{"compound": "Co7Ge3Si", "space_group": "P-6m2", "method": "SevenNet-l3i5 (machine-learned potential)", "remark": "without LO-TO splitting", "ω_max(Γ) [cm-1]": 346}